We ran PBEsol on a neutral S-on-Sb antisite in K2Sb2ZrS6 [P-3] (33-atom cell) and found that its mean outward shift of the defect site's first shell of neighbours is -0.028 Å and its largest shift of a host atom is 0.254 Å. When a neutral Bi-on-Mn antisite defect (Bi$_{Mn}$) in BiMnK [P4/nmm, no. 129] (24-atom cell) is calculated with r²SCAN, the mean outward shift of the defect site's first shell of neighbours is 0.291 Å and the largest shift of a host atom is 0.291 Å. When a neutral Te monovacancy (V$_{Te}$) (site 1 of 2) in Mg$_2$STe [P3m1, no. 156] (32-atom cell) is calculated with PBEsol, the mean outward shift of the defect site's first shell of neighbours is 0.036 Å and the largest shift of a host atom is 1.494 Å. We ran PBE on a neutral Si monovacancy (V$_{Si}$) (next to 1 Ge, 1 Si and 2 Sn) in Si$_4$Ge$_3$Sn [P1, no. 1] (32-atom cell) and found that its mean outward shift of the defect site's first shell of neighbours is -0.305 Å and its largest shift of a host atom is 0.483 Å. We ran r²SCAN on a neutral Ge monovacancy (V$_{Ge}$) in full-Heusler Pd$_2$LiGe (32-atom cell) and found that its mean outward shift of the defect site's first shell of neighbours is 0.017 Å and its largest shift of a host atom is 0.036 Å. We ran PBEsol on a neutral Ca monovacancy (V$_{Ca}$) in TaCaO$_3$ [Pm$\bar{3}$m, no. 221] (40-atom cell) and found that its mean outward shift of the defect site's first shell of neighbours is 0.102 Å and its largest shift of a host atom is 0.102 Å. We ran PBEsol on a neutral Ge monovacancy (V$_{Ge}$) (site 2 of 3) in GeSi$_3$ [R3, no. 146] (24-atom cell) and found that its mean outward shift of the defect site's first shell of neighbours is -0.243 Å and its largest shift of a host atom is 0.483 Å. When a neutral Se monovacancy (V$_{Se}$) (site 4 of 4) in HfSSe [Pm, no. 6] (24-atom cell) is calculated with PBE+D3(BJ), the mean outward shift of the defect site's first shell of neighbours is 0.039 Å and the largest shift of a host atom is 0.051 Å. When a neutral Rh monovacancy (V$_{Rh}$) in Al$_4$NiRhRu$_2$ [Pmm2, no. 25] (32-atom cell) is calculated with r²SCAN, the mean outward shift of the defect site's first shell of neighbours is -0.023 Å and the largest shift of a host atom is 0.071 Å. When a neutral Ca-on-Ni antisite defect (Ca$_{Ni}$) in Ni$_2$CaP$_2$ [I4/mmm, no. 139] (25-atom cell) is calculated with PBEsol, the mean outward shift of the defect site's first shell of neighbours is 0.251 Å and the largest shift of a host atom is 0.254 Å. We ran PBEsol on a neutral single vacancy (V$_{Se}$) in Se [P3$_1$21, no. 152] (27-atom cell) and found that its mean outward shift of the defect site's first shell of neighbours is -0.047 Å and its largest shift of a host atom is 0.174 Å. When a neutral Hf-on-Nb antisite defect (Hf$_{Nb}$) in NbTi$_2$Hf$_2$N$_5$ [Imm2, no. 44] (50-atom cell) is calculated with PBEsol, the mean outward shift of the defect site's first shell of neighbours is -0.009 Å and the largest shift of a host atom is 0.052 Å. We ran PBEsol on a neutral Fe monovacancy (V$_{Fe}$) (site 1 of 2) in Fe$_4$ScLuO$_8$ [C2/m, no. 12] (28-atom cell) (remark: not the ground state) and found that its mean outward shift of the defect site's first shell of neighbours is 0.224 Å and its largest shift of a host atom is 0.391 Å. We ran LDA on a neutral Zr-on-Ti antisite (site 1 of 2) in ZrTi3O8 [Cmmm] (48-atom cell) and found that its mean outward shift of the defect site's first shell of neighbours is 0.105 Å and its largest shift of a host atom is 0.128 Å. We ran PBE+D3(BJ) on a neutral Al monovacancy (V$_{Al}$) (next to 1 Al and 3 S) in Al$_2$SeS [P$\bar{6}$m2, no. 187] (under +1.5% of biaxial strain in the (0001) plane (on the ordered crystal's own axes), 32-atom cell) and found that its mean outward shift of the defect site's first shell of neighbours is -0.432 Å and its largest shift of a host atom is 0.924 Å. We ran PBE+D3(BJ) on a neutral Se monovacancy (V$_{Se}$) (site 8 of 8) in Mo$_2$WTaSe$_8$ [P3m1, no. 156] (36-atom cell) and found that its mean outward shift of the defect site's first shell of neighbours is 0.003 Å and its largest shift of a host atom is 0.068 Å. When a neutral Al monovacancy (V$_{Al}$) in AlGa$_2$ScN$_4$ [P$\bar{4}$2m, no. 111] (32-atom cell) is calculated with PBE, the mean outward shift of the defect site's first shell of neighbours is 0.330 Å and the largest shift of a host atom is 0.349 Å. We ran PBE on a neutral Te monovacancy (V$_{Te}$) (next to 6 Pb) in CdPb$_5$Te$_6$ [P$\bar{1}$, no. 2] (24-atom cell) and found that its mean outward shift of the defect site's first shell of neighbours is -0.060 Å and its largest shift of a host atom is 0.150 Å. We ran PBE on a neutral Al-on-Cu antisite defect (Al$_{Cu}$) in chalcopyrite AlCuSe$_2$ (32-atom cell) and found that its mean outward shift of the defect site's first shell of neighbours is 0.060 Å and its largest shift of a host atom is 0.067 Å. We ran PBE+D3(BJ) on a neutral S vacancy (site 6 of 7) in Ta3NbS7Se [P3m1] (36-atom cell) and found that its mean outward shift of the defect site's first shell of neighbours is 0.231 Å and its largest shift of a host atom is 0.564 Å. We ran PBEsol on a neutral Hf vacancy in HfSnO4 [P-421m] (48-atom cell) and found that its mean outward shift of the defect site's first shell of neighbours is 0.128 Å and its largest shift of a host atom is 0.234 Å. We ran r²SCAN on a neutral O monovacancy (V$_{O}$) (6-fold site) in MoCaBa$_2$O$_6$ [I4/m, no. 87] (30-atom cell) and found that its mean outward shift of the defect site's first shell of neighbours is 0.086 Å and its largest shift of a host atom is 0.332 Å. We ran PBE on a neutral O monovacancy (V$_{O}$) in stishovite (SiO$_2$) [P4$_2$/mnm, no. 136] (under +1.2% of biaxial strain in the (001) plane, 24-atom cell) and found that its mean outward shift of the defect site's first shell of neighbours is -0.030 Å and its largest shift of a host atom is 0.087 Å. We ran r²SCAN on a neutral Te monovacancy (V$_{Te}$) in Pb$_3$Se$_2$Te [Immm, no. 71] (30-atom cell) and found that its mean outward shift of the defect site's first shell of neighbours is -0.111 Å and its largest shift of a host atom is 0.248 Å.